We ran DFT-r2SCAN on ZnMgY (space group Pnma) and found that its electrons per atom (filled shells, Y 4d) is 2.8, its band centre from the Fermi level (filled shells, Y 4d) is -1.50 eV, its electrons per atom (filled shells, Zn 3d) is 9.9 and its band centre from the Fermi level (filled shells, Zn 3d) is -7.22 eV. We ran r²SCAN+U on Ti3NiZnMgO9 (space group P3) and found that its electrons per atom (filled shells, O 2p) is 5.1 and its band centre from the valence band top (filled shells, O 2p) is -2.47 eV. When LaCsO2 (space group P63/mmc) is calculated with DFT-r2SCAN, the electrons per atom (filled shells, Cs 5p) is 5.9, the band centre from the valence band top (filled shells, Cs 5p) is -7.89 eV, the electrons per atom (filled shells, La 5d) is 1.2, the band centre from the valence band top (filled shells, La 5d) is -1.32 eV, the electrons per atom (filled shells, La 4f) is 0.2 and the band centre from the valence band top (filled shells, La 4f) is -0.51 eV. We ran DFT-r2SCAN on AlRu3La2 (space group P63/mmc) and found that its electrons per atom (filled shells, Al 3p) is 1.9 and its band centre from the Fermi level (filled shells, Al 3p) is -2.87 eV.